Compound	System	Method	Remark	Result
Ca and Hf co-doped wurtzite AlN (16.7% and 16.7% of cation sites, respectively)	film orientation (0001), -2% biaxial strain, Al32Ca8Hf8N48 simulation cell, one quasi-random structure	r²SCAN+rVV10	-	volume per cation site 23.72 Å³; c/a ratio 1.622; mean internal parameter u 0.3809; mean in-plane stress (positive if tensile) -6.0 GPa
Ti-doped t-HfO2 (P42/nmc, 12.5% Ti on cation sites)	in-plane lattice fixed to the polar phase's (001) plane at -2% biaxial strain, most stable orientation of this phase, one Hf28Ti4O64 special quasirandom structure	r²SCAN+rVV10	the tetragonal cell is distorted, and is tetragonal only on average	volume per cation site 32.76 Å³; mean in-plane stress (positive if tensile) -4.8 GPa